Computed values

At the BEEF-vdW level, La2ScInN in P4/mmm shows a formation enthalpy of -0.86 eV per atom.

At the r2SCAN level, WPd₂NiGe₂ in P4̄m2 (P = 12 GPa) shows a change in cell volume of -5.687 %.